First-principles data

* gallium monosulfide, 2D slab, bilayer, 180° twist, S on top of Ga: PBE+D3(BJ) EA 3.91 eV
* ordered MnNiSe0.5S0.5Te in No. 156, 2/2 superlattice: revTPSS (remark: doubtful) magnetic moment 0.77 μB per atom
* GaSnTi4 in No. 164, 2/2 superlattice: MACE-MPA-0 (machine-learned potential) Hill-averaged shear modulus G_H 65.26 GPa, Young's modulus E in the Hill approximation 168.4 GPa
* vanadium(IV) sulfide, 2D slab, 2L, parallel orientation, S eclipsing S: DFT (LDA) electron work function 5.76 eV
* rock-salt calcium monotelluride in No. 225: SCAN directionally averaged hole effective mass (harmonic mean) 0.351 m₀
* hafnium(IV) selenide, 2D slab, parallel-stacked bilayer with Se directly above non-interfacial Se: revTPSS E_vac − E_VBM 5.55 eV
* ordered Ta0.5Nb1.5CN in No. 25, 1/1 superlattice: DFT (PBE) average nearest-neighbor distance around C (CN = 6) 2.222 Å
* InSn in No. 156, 2/2 superlattice: DFT (PBE) calculated band gap 0.00 eV [experiment: InSn (phase not stated): band gap 0 eV (a metal, no gap)]
* MoWGe2Si2 in Aem2, 2 + 2 superlattice: DFT (LDA) E_form -0.27 eV per atom
* BiSbSnTe4, 2D slab, bilayer, one layer rotated by 180°, Te over deeper-lying Te: HSE06@PBE calculated band gap 0.73 eV
* AlInGa2SbAs3 in P3m1, 3 + 3 superlattice: DFT (PBE) volumetric mass density 4.871 g/cm^3, average nearest-neighbor distance 2.549 Å, a 4.221 Å, c lattice constant 41.61 Å, average nearest-neighbor distance around In (CN = 4) 2.701 Å, average nearest-neighbor distance around Al (CN = 4) 2.553 Å
* ILuPTl, 2D slab, bilayer, 180° twist, Tl on top of Lu: hybrid DFT (HSE06) (remark: doubtful: the run may have ended in a false, metastable or unconverged electronic or spin state) E_vac − E_VBM 6.18 eV
* ordered Al2Sb0.5As0.5Bi in No. 115, 1/1 superlattice: MACE-MPA-0 (machine-learned potential) compression modulus 51 GPa
* In2AlGaSb4 in R3m, 1 + 1 superlattice: PBE+D3(BJ) E_form -0.06 eV per atom
* HfOSZr in No. 156, 1/1 superlattice: PW91 calculated band gap 0.00 eV
* Au2In3Pd2Sn in No. 25: r²SCAN+SOC (remark: doubtful: it includes the strain energy of another functional's geometry) E_form -0.34 eV per atom
* IrPd in No. 164, 4/4 superlattice: DFT (PBE) E_form 0.07 eV per atom
* Pt2S2SeTe in Pm: DFT (PBEsol) a 4.763 Å, unit-cell parameter b 3.746 Å, c lattice constant 6.492 Å, volumetric mass density 9.473 g/cm^3, average nearest-neighbor distance 2.480 Å, conventional-cell β 90.10 deg
* rhombohedral LN in No. 161: GLLB-SC (remark: doubtful) directionally averaged hole effective mass (harmonic mean) 2.296 m₀
* CoO2, sheet, two layers, turned 180°, O over O: rev-vdW-DF2 magnetic moment 0.28 μB per atom
* NTaW in No. 160, 1/1 superlattice: DFT (LDA) electronic density of states near the Fermi level (within about 0.4 eV) 0.466 states/eV per atom
* HfSeTe, 2D slab, bilayer, 180° twist, Te on top of Te: vdW-DF2 (remark: doubtful) EA 5.01 eV
* zirconium(IV) sulfide, 2D slab, bilayer, one layer rotated by 180°, S over deeper-lying S: PBE+D3(BJ) E_vac − E_VBM 6.35 eV
* ordered GaSe0.5S0.5, 2D slab: rSCAN (remark: doubtful) E_vac − E_VBM 6.29 eV
* CSi3Sn2 in No. 119: DFT (PBEsol) calculated band gap 0.00 eV
* CdSc2Se4, 2D slab, bilayer, 180° twist, Se on top of Sc: DFT (PBEsol) calculated minimum direct band gap 1.117 eV
* Nb2Re4TaTi in No. 10, 1/1 superlattice: MACE-MPA-0 (machine-learned potential) V/N 16.0 Å³/atom
* TaTiW in No. 74: PET-OMAD-S (machine-learned potential) E_form 0.00 eV per atom
* ordered Mn3In0.5Ga0.5C in No. 225, 1/1 superlattice: DFT (PBEsol) V/N 11.1 Å³/atom
* Fe2Ni4PdPt in No. 6, 2/2 superlattice: EAM (force field) V/N 11.9 Å³/atom
* Ta4Se7S in Cm: PBE+D3(BJ) E_form -0.85 eV per atom
* CdSiSeTe2, sheet, two layers, turned 180°, Te over Te: rev-vdW-DF2 (remark: doubtful) electron work function 4.74 eV